formula, space group, method, remark, electron effective mass [m_e]
InGaS2Se, "Cmc2_1, No. 36", HSE06+D3(BJ), -, 0.20
MgGa2O4 (magnesium gallate), "Cmcm, No. 63", AM05, -, 0.26
LiNaMoS4, "I-4, No. 82", PBEsol, -, 1.32
Sc7GaN8, "Cmmm, No. 65", r2SCAN+rVV10, doubtful, 0.28
H6O2ICl, "R3m, No. 160", TM, -, 0.39
InGa2AlAsSb3, "Cm, No. 8", HSE06, -, 0.05
Sr2Al3GaS4Se4, "Pm, No. 6", PBEsol+D3(BJ), doubtful, 0.67
In2GaAlSb2P2, P1, r2SCAN+SOC, -, 0.08
Ba2SrO3, "Immm, No. 71", r2SCAN+D3(BJ)-ATM, -, 0.51
AuSnAs, R3m, PBEsol+D3, -, 0.18
CsKLiBi, "R3m, No. 160", SCAN+rVV10, doubtful: the gap is so narrow that the bands may be inverted, 0.09
GaAlS3, "Cmc2_1, No. 36", SCAN+rVV10, -, 0.45
In7As2P5, "R3m, No. 160", r2SCAN+D3(BJ)-ATM, -, 0.06
MgHg2ZnTe4, "Pmm2, No. 25", r2SCAN+D3(BJ), -, 0.08
Mg2Sc2S2Se3, "P-3m1, No. 164", rVV10, -, 4.27
Ga4PAs2Sb, "I-4, No. 82", r2SCAN+rVV10+SOC, -, 0.06
HfZrGe2O8, "I-4, No. 82", PBEsol, -, 0.84
KAlSe2, "C2, No. 5", r²SCAN, -, 0.32
BaInBO3F2, "P6_3/m, No. 176", r2SCAN+D4, -, 0.51
MgGe2Zn4O7, "R3m, No. 160", r²SCAN, -, 0.83
Li2LaBiS4, P2/m, PBEsol, -, 0.39
LuMgNO, "P4/mmm, No. 123", r²SCAN, -, 0.24
Fr2RbBiH6, "Fm-3m, No. 225", PBEsol, -, 0.46
In3Al2P5, "I-4m2, No. 119", r²SCAN, -, 0.22
NaBrF2, "P6_3/mmc, No. 194", r²SCAN, -, 0.84
Mg2Hg2Se3Te, "R3m, No. 160", r²SCAN, -, 0.06
LiInO2 (lithium indium oxide), "I-42d, No. 122", r²SCAN, -, 0.34
Ge2TeS2Se, "Cm, No. 8", r2SCAN+D3(BJ), -, 0.55
Rb2NaLiSe2, P-4m2, TASK, -, 0.33
CdZn4S3Se2, "R3m, No. 160", PBEsol, -, 0.12
KRbI2BrCl, "P1, No. 1", HSE06, -, 0.85
Pb3CdSeTe3, "Amm2, No. 38", PBEsol, -, 0.21